- TiNiSi4 (R-3m, rhombohedral): DFT-r2SCAN (remark: without LO-TO splitting) highest Γ-point phonon frequency 423 cm-1
- In2Ga2Al3N7 (R3m): DFT-r2SCAN (remark: without LO-TO splitting) highest Γ-point phonon frequency 844 cm-1
- MgCu2HfTe4 (I-42m, tetragonal), biaxially strained by -3% in the (001) plane, cell otherwise fixed: DFT-PBEsol (remark: without LO-TO splitting) highest Γ-point phonon frequency 278 cm-1
- NbMo3 (Immm, orthorhombic), pressure: 8 GPa: DFT-r2SCAN (remark: without LO-TO splitting) highest Γ-point phonon frequency 283 cm-1
- Au2AgAl (R-3m): r2SCAN+D3(BJ) (remark: without LO-TO splitting) highest Γ-point phonon frequency 329 cm-1
- beta-MoB (Cmcm), +1.6% biaxial strain in the (001) plane, other dimensions held: DFT-HSE06 (remark: without LO-TO splitting) highest Γ-point phonon frequency 684 cm-1
- LaPtSi (I41md, tetragonal), ε_biax = -1% in the (001) plane: DFT-HSE06 (remark: without LO-TO splitting) highest Γ-point phonon frequency 330 cm-1
- Rb4SeTe (R-3m, rhombohedral): DFT-PBEsol (remark: without LO-TO splitting) highest Γ-point phonon frequency 103 cm-1
- TiFeCoGa (F-43m, cubic): SevenNet-0 (machine-learned potential) (remark: without LO-TO splitting) highest Γ-point phonon frequency 185 cm-1
- TaNbBi2 (Pmm2, orthorhombic): PET-MAD-S 1.6 (machine-learned potential) (remark: without LO-TO splitting) highest Γ-point phonon frequency 229 cm-1
- RhPt5 (Cmmm, orthorhombic), ε_biax = +3% in the (010) plane: DFT-HSE06 (remark: without LO-TO splitting) highest Γ-point phonon frequency 193 cm-1
- Cd3MgSeTe3 (R3m, rhombohedral): DFT-r2SCAN (remark: without LO-TO splitting) highest Γ-point phonon frequency 295 cm-1